Simulation summary

DFT-PBE predicts that InScY2N4 (I4/mmm) (ε_biax = +2% in the (110) plane) has a lowest optical phonon frequency at Γ (imaginary shown as negative) of 44.90 1/cm. DFT-PBEsol gives ZrBeSi (P63/mmc) (-0.75% biaxial strain in the (10-10) plane) a lowest optical phonon frequency at Γ (imaginary shown as negative) of 187.8 1/cm. PBE+D3(BJ) gives AlB2N2P (Cm) (-1.5% strain along [001], no Poisson relaxation) a lowest optical phonon frequency at Γ (imaginary shown as negative) of 170.9 1/cm, an average high-frequency dielectric constant of 5.933 and a zero-frequency electronic refractive index (directional average) of 2.436. PET-OMat-S (machine-learned potential) gives Bi2LaO4Cl (P4/mmm) (applied [110]–[001] shear of +0.75%) a lowest optical phonon frequency at Γ (imaginary shown as negative) of 44.71 1/cm. PET-OMAD-S (machine-learned potential) gives AlGa7N2As6 (R3) a lowest optical phonon frequency at Γ (imaginary shown as negative) of 76.03 1/cm. DFT-PBEsol predicts that SrCsF3 (Pm-3m) (remark: doubtful) has a lowest optical phonon frequency at Γ (imaginary shown as negative) of -79.73 1/cm. PBEsol+D3(BJ) gives Ga3AsSb2 (I-4m2) (lattice parameters set to In3AsSb2 values) a lowest optical phonon frequency at Γ (imaginary shown as negative) of 57.24 1/cm. PET-OMat-S (machine-learned potential) predicts that Co8W3Ti (P-4m2) has a lowest optical phonon frequency at Γ (imaginary shown as negative) of -66.87 1/cm.